Simulation summary

Crystal  Symmetry  Method  Result
orthorhombic K2Li2SiSe4  Ibam  r2SCAN  maximum phonon frequency ω_max at the Gamma point (no NAC) 449 1/cm; wavenumber of the most intense Raman band 219 1/cm; differential Raman cross-section per unit volume of the most intense peak above 50 cm⁻¹ 367.5 10⁻⁹ per cm and steradian; total Raman scattering efficiency above 50 cm⁻¹ (excluding LO modes) 794.0 10⁻⁹ per cm and steradian; Raman peak area ratio A_strongest/A_total for non-LO modes above 50 cm⁻¹ 46 %
rhombohedral NaCo(CO3)2  R-3  r2SCAN  maximum phonon frequency ω_max at the Gamma point (no NAC) 1435 1/cm; position of the strongest IR band 1378 1/cm; relative contribution of the strongest band to the total infrared intensity 86 %; integrated intensity of the strongest infrared band 8202 km/mol per formula unit; summed intensity of all IR-active modes per unit volume 98.90 km/mol per Å³
Rb3PdF5  P4/mbm  r2SCAN  maximum phonon frequency ω_max at the Gamma point (no NAC) 542 1/cm
cubic NaBaIrH6  F-43m  r2SCAN  maximum phonon frequency ω_max at the Gamma point (no NAC) 2039 1/cm; position of the strongest IR band 1669 1/cm; relative contribution of the strongest band to the total infrared intensity 90 %; integrated intensity of the strongest infrared band 5511 km/mol per formula unit; summed intensity of all IR-active modes per unit volume 52.01 km/mol per Å³
TlSe-type thallium indium ditelluride  -  r2SCAN  maximum phonon frequency ω_max at the Gamma point (no NAC) 186 1/cm; lowest optical phonon frequency 15 1/cm; Tl vibrational wavenumber (in phase with its own images) 30 1/cm
monoclinic RbGeF3  P2_1/m  r2SCAN  maximum phonon frequency ω_max at the Gamma point (no NAC) 566 1/cm; wavenumber of the most intense Raman band in the 120–400 cm⁻¹ region 242 1/cm; differential Raman cross-section per unit volume of the most intense peak between 120 and 400 cm⁻¹ 18.5 10⁻⁹ per cm and steradian; total Raman efficiency S_tot in the 120–400 cm⁻¹ window without LO lines 34.5 10⁻⁹ per cm and steradian; area of the most intense Raman band in the 120–400 cm⁻¹ range as a percentage of the full-spectrum area 6 %
trigonal NaBa2TcH6  P-3m1  r2SCAN  maximum phonon frequency ω_max at the Gamma point (no NAC) 1498 1/cm; position of the strongest IR band 1214 1/cm; relative contribution of the strongest band to the total infrared intensity 60 %; integrated intensity of the strongest infrared band 4372 km/mol per formula unit; summed intensity of all IR-active modes per unit volume 46.55 km/mol per Å³
triclinic Rb3(CN)(N3)Br  P1  r2SCAN  maximum phonon frequency ω_max at the Gamma point (no NAC) 2134 1/cm; wavenumber of the most intense Raman band in the 120–400 cm⁻¹ region 167 1/cm; differential Raman cross-section per unit volume of the most intense peak between 120 and 400 cm⁻¹ 93.4 10⁻⁹ per cm and steradian; total Raman efficiency S_tot in the 120–400 cm⁻¹ window without LO lines 203.3 10⁻⁹ per cm and steradian; area of the most intense Raman band in the 120–400 cm⁻¹ range as a percentage of the full-spectrum area 20 %
β-stannous fluoride  P2_12_12_1  r2SCAN  maximum phonon frequency ω_max at the Gamma point (no NAC) 454 1/cm; wavenumber of the most intense Raman band in the 120–400 cm⁻¹ region 371 1/cm; differential Raman cross-section per unit volume of the most intense peak between 120 and 400 cm⁻¹ 93.8 10⁻⁹ per cm and steradian; total Raman efficiency S_tot in the 120–400 cm⁻¹ window without LO lines 139.5 10⁻⁹ per cm and steradian; area of the most intense Raman band in the 120–400 cm⁻¹ range as a percentage of the full-spectrum area 28 %
cubic ZrB6  Pm-3m  r2SCAN  maximum phonon frequency ω_max at the Gamma point (no NAC) 1415 1/cm; lowest optical phonon frequency -154 1/cm
monoclinic Cs2SiOS2  C2/m  r2SCAN+rVV10  maximum phonon frequency ω_max at the Gamma point (no NAC) 808 1/cm; wavenumber of the most intense Raman band in the 120–400 cm⁻¹ region 365 1/cm; differential Raman cross-section per unit volume of the most intense peak between 120 and 400 cm⁻¹ 86.8 10⁻⁹ per cm and steradian; total Raman efficiency S_tot in the 120–400 cm⁻¹ window without LO lines 214.7 10⁻⁹ per cm and steradian; area of the most intense Raman band in the 120–400 cm⁻¹ range as a percentage of the full-spectrum area 30 %
trigonal RaGaGeH  P3m1  r2SCAN  maximum phonon frequency ω_max at the Gamma point (no NAC) 1235 1/cm; relative contribution of the strongest band to the total infrared intensity 49 %; integrated intensity of the strongest infrared band 4355 km/mol per formula unit; summed intensity of all IR-active modes per unit volume 97.97 km/mol per Å³
tetragonal aluminum thiophosphate  I-4  r2SCAN+rVV10  maximum phonon frequency ω_max at the Gamma point (no NAC) 550 1/cm; wavenumber of the most intense Raman band in the 120–400 cm⁻¹ region 291 1/cm; differential Raman cross-section per unit volume of the most intense peak between 120 and 400 cm⁻¹ 685.5 10⁻⁹ per cm and steradian; total Raman efficiency S_tot in the 120–400 cm⁻¹ window without LO lines 1380.5 10⁻⁹ per cm and steradian; area of the most intense Raman band in the 120–400 cm⁻¹ range as a percentage of the full-spectrum area 31 %
cubic Pd3InH  Pm-3m  r2SCAN  maximum phonon frequency ω_max at the Gamma point (no NAC) 433 1/cm; lowest optical phonon frequency 120 1/cm; H vibrational wavenumber (in phase with its own images) 431 1/cm
trigonal Tl2SrF4  P-3m1  r2SCAN  maximum phonon frequency ω_max at the Gamma point (no NAC) 319 1/cm; wavenumber of the most intense Raman band in the 120–400 cm⁻¹ region 183 1/cm; differential Raman cross-section per unit volume of the most intense peak between 120 and 400 cm⁻¹ 42.0 10⁻⁹ per cm and steradian; total Raman efficiency S_tot in the 120–400 cm⁻¹ window without LO lines 88.1 10⁻⁹ per cm and steradian; area of the most intense Raman band in the 120–400 cm⁻¹ range as a percentage of the full-spectrum area 24 %
monoclinic LiInCl4  P2/c  r2SCAN+rVV10  maximum phonon frequency ω_max at the Gamma point (no NAC) 316 1/cm; wavenumber of the most intense Raman band in the 120–400 cm⁻¹ region 305 1/cm; differential Raman cross-section per unit volume of the most intense peak between 120 and 400 cm⁻¹ 252.2 10⁻⁹ per cm and steradian; total Raman efficiency S_tot in the 120–400 cm⁻¹ window without LO lines 529.3 10⁻⁹ per cm and steradian; area of the most intense Raman band in the 120–400 cm⁻¹ range as a percentage of the full-spectrum area 42 %
TiN2  I4/mcm  r2SCAN  maximum phonon frequency ω_max at the Gamma point (no NAC) 1006 1/cm; lowest optical phonon frequency 335 1/cm; root mean square phonon frequency ω_rms 566 1/cm
Rb3PdAuO4  Cmcm  r2SCAN  maximum phonon frequency ω_max at the Gamma point (no NAC) 604 1/cm; position of the strongest IR band 477 1/cm; relative contribution of the strongest band to the total infrared intensity 47 %; integrated intensity of the strongest infrared band 1419 km/mol per formula unit; summed intensity of all IR-active modes per unit volume 16.86 km/mol per Å³
tetragonal Li4BaCu2  P4/mmm  r2SCAN  maximum phonon frequency ω_max at the Gamma point (no NAC) 428 1/cm; lowest optical phonon frequency 4 1/cm; Ba vibrational wavenumber (in phase with its own images) 37 1/cm
HgF2  Fm-3m  r2SCAN  maximum phonon frequency ω_max at the Gamma point (no NAC) 242 1/cm; position of the strongest IR band 190 1/cm; relative contribution of the strongest band to the total infrared intensity 100 %; integrated intensity of the strongest infrared band 675 km/mol per formula unit; summed intensity of all IR-active modes per unit volume 15.78 km/mol per Å³
CaCu5-type YCu5  P6/mmm  r2SCAN  maximum phonon frequency ω_max at the Gamma point (no NAC) 265 1/cm; lowest optical phonon frequency 51 1/cm; Y vibrational wavenumber (in phase with its own images) 115 1/cm
triclinic CaAs3  P-1  r2SCAN  maximum phonon frequency ω_max at the Gamma point (no NAC) 257 1/cm; lowest optical phonon frequency 43 1/cm; Ca vibrational wavenumber (in phase with its own images) 155 1/cm
monoclinic NaLuHg2O4  P2/c  r2SCAN  maximum phonon frequency ω_max at the Gamma point (no NAC) 705 1/cm; wavenumber of the most intense Raman band 705 1/cm; differential Raman cross-section per unit volume of the most intense peak above 50 cm⁻¹ 1210.9 10⁻⁹ per cm and steradian; total Raman scattering efficiency above 50 cm⁻¹ (excluding LO modes) 2026.0 10⁻⁹ per cm and steradian; Raman peak area ratio A_strongest/A_total for non-LO modes above 50 cm⁻¹ 60 %
cubic Hf6Be23  Fm-3m  r2SCAN  maximum phonon frequency ω_max at the Gamma point (no NAC) 654 1/cm; lowest optical phonon frequency 45 1/cm; root mean square phonon frequency ω_rms 448 1/cm